Q: What does LAK ΔSCF on r2SCAN geometries give for an O atom (neighbours Ga at 1.89 Å (which has 4 O), Zn at 1.95 Å (4 O), In at 2.30 Å (6 O), In at 2.50 Å (5 O); 3.98 Å from the defect) at an O vacancy (charge +2; the missing O was bonded to 3 In and 1 Zn; nearest metals In at 2.1 Å, Zn at 2.2 Å, In at 2.4 Å, In at 2.9 Å and Ga at 3.0 Å) in amorphous InGaZnO4 (remark: not checked against measurements; a learned potential made the glass; without the cell's charged background, about 0.2 eV higher per unit of positive charge)?
A: The O 1s core-level shift (CLS) from the mean O binding energy in the pristine film is 0.25 eV.